| Crystal | Symmetry | System | Functional | Strong-absorption onset (α = 10 μm⁻¹) [eV] | Reflectance (589 nm) [%] | 589 nm refractive index | Optical constant k at λ = 589 nm | 193 nm refractive index | Optical constant k at λ = 193 nm | observed |
|---|---|---|---|---|---|---|---|---|---|---|
| cubic Ag3PO4 | No. 218 | +1.6% uniaxial strain along [001] | SCAN | 4.061 | 13.04 | 2.127 | 0.068 | 2.000 | 0.992 | unstrained Ag3PO4 (cubic H2_1, P-43n): refractive index = 1.975 (at 589 nm) |